compound  system  method  remark  result
amorphous InGa3Zn2O8 with an amorphous Al2O3 overlayer  interstitial H (charge +1; 1.6 Å into the amorphous InGa3Zn2O8 from the interface; nearest its centre are H at 0.0 Å, O at 1.0 Å and O at 1.6 Å) in a stack  PBEsol on HSE06 geometries  atoms' shifts narrowly missed their lab check; one small model of the interface  defect-induced initial-state ΔE_B(Ga 2p) for one atom at a distance of 2.6 Å from the defect center 0.44 eV; defect-induced initial-state ΔE_B(O 1s) for one atom at a distance of 2.7 Å from the defect center 0.15 eV; defect-induced initial-state ΔE_B(O 1s) for one atom at a distance of 2.9 Å from the defect center 0.34 eV; defect-induced initial-state ΔE_B(O 1s) for one atom at a distance of 3.2 Å from the defect center 0.18 eV; defect-induced initial-state ΔE_B(In 3d) for one atom at a distance of 3.2 Å from the defect center 0.34 eV; defect-induced O 1s BE shift without final-state effects (one atom 3.3 Å from the defect center, lower signed value of the 2 site types there) 0.01 eV
Al2O3 on the As-terminated (001) face of GaAs  As dangling bond (backed by two Ga and one Al) (charge +1; 1.0 Å into the GaAs from the interface; nearest its centre are As at 0.0 Å, As at 2.5 Å and Ga at 2.5 Å) in a stack  PBEsol on HSE06 geometries  atoms' shifts narrowly missed their lab check; one small model of the interface  defect-induced initial-state ΔE_B(Ga 2p) for one atom at a distance of 4.0 Å from the defect center 0.41 eV; defect-induced initial-state ΔE_B(Al 2p) for one atom at a distance of 4.0 Å from the defect center 0.18 eV; defect-induced initial-state ΔE_B(Al 2p) for one atom at a distance of 4.1 Å from the defect center 0.16 eV
Al2O3 on cation-terminated In0.5Ga0.5As(001)  Ga dangling bond (backed by two As and one O) with added F (charge 0; 0.1 Å into the In0.5Ga0.5As from the interface; nearest its centre are F at 0.9 Å, Ga at 0.9 Å and O at 2.4 Å) in a stack  PBEsol on HSE06 geometries  atoms' shifts narrowly missed their lab check; one small model of the interface; the alloy is an ordered stand-in  defect-induced initial-state ΔE_B(Ga 2p) for one atom at a distance of 0.9 Å from the defect center -0.08 eV; defect-induced initial-state ΔE_B(O 1s) for one atom at a distance of 2.4 Å from the defect center 0.07 eV; defect-induced initial-state ΔE_B(As 3d) for one atom at a distance of 2.8 Å from the defect center 0.05 eV; defect-induced initial-state ΔE_B(As 3d) for one atom at a distance of 2.9 Å from the defect center 0.05 eV; defect-induced initial-state ΔE_B(O 1s) for one atom at a distance of 3.2 Å from the defect center -0.10 eV; defect-induced initial-state ΔE_B(Al 2p) for one atom at a distance of 3.2 Å from the defect center 0.00 eV
SiO2/GaN system (polar GaN orientations)  N vacancy with added O (charge 0; spin moment 1 μB; 1.4 Å into the GaN from the interface at the Ga face (0001) of GaN; nearest its centre are O at 0.0 Å, Ga at 2.0 Å and Ga at 2.0 Å) in a stack  PBEsol on HSE06 geometries  atoms' shifts narrowly missed their lab check; one small model of the interface  defect-induced initial-state ΔE_B(Ga 2p) for one atom at a distance of 3.6 Å from the defect center 0.10 eV